crystal & symmetry & case & functional & mean outward shift of the defect site's first shell of neighbours [Å] & largest shift of a host atom [Å] \\
\hline
InAlSb2 & P-4m2 & neutral Sb-on-Al antisite, 32-atom cell & DFT (r2SCAN) & 0.267 & 0.268 \\
ordered MoS$_{0.75}$Te$_{1.25}$ & #8 & neutral Te vacancy (site 2 of 5), 24-atom simulation cell & r2SCAN+rVV10 & -0.070 & 0.084 \\
Nb1 Te4 W1 & P$\bar{6}$m2 & neutral Te on the Nb site, 24 atoms/cell & rev-vdW-DF2 & 0.274 & 0.612 \\
potassium zinc arsenide (K$_{4}$ZnAs$_{2}$) & #166 & neutral K vacancy (9-fold site), 28-atom simulation cell & DFT (PBE) & -0.069 & 0.367 \\
ordered SnS$_{0.5}$Se$_{0.5}$ & #166 & neutral S vacancy, 32-atom simulation cell & DFT (PBEsol) & -0.090 & 0.248 \\
TiTaSi4 & F222 & neutral Si vacancy (10-fold site), 36-atom cell & DFT (PBEsol) & -0.035 & 0.137 \\
yttrium scandium nitride (YSc$_{5}$N$_{6}$) & #10 & neutral N vacancy (site 4 of 4), 24-atom simulation cell & DFT (r2SCAN) & 0.074 & 0.082 \\
Ga$_{3}$AsSb$_{2}$ & #156 & neutral As antisite on the Ga site (next to 3 As and 1 Sb), 24-atom simulation cell & DFT (PBE) & 0.080 & 0.112 \\